Crystal & Symmetry & Case & Theory & Remark & Zr-rich equilibrium activation enthalpy of diffusion via V_Zr, with its most stable site as the zero of energy [eV] & Activation energy for N-vacancy-mediated diffusion at equilibrium under Zr-rich conditions, referenced to the most stable site [eV] & Activation energy for Zr-vacancy-mediated diffusion at equilibrium under N-rich conditions, referenced to the most stable site [eV] & N-rich equilibrium activation enthalpy of diffusion via V_N, with its most stable site as the zero of energy [eV] \\
\hline
ZrN & Fm-3m, cubic & nickel impurity atoms dissolved, rich conditions defined by equilibrium with the elemental solids or by vacancy formation energies falling to zero, other intermetallic or compound phases disregarded & DFT-r2SCAN & this method missed its lab check & 6.77 & 3.04 & 2.62 & 7.75 \\